According to r2SCAN meta-GGA, trigonal Zr2TiS6 (P-3m1) has a density of states within about 0.2 eV of the Fermi level of 0.263 states/eV per atom.
At the rev-vdW-DF2 level, trigonal SnMoS4 (P3m1) shows a density of states within about 0.2 eV of the Fermi level of 0.228 states/eV per atom.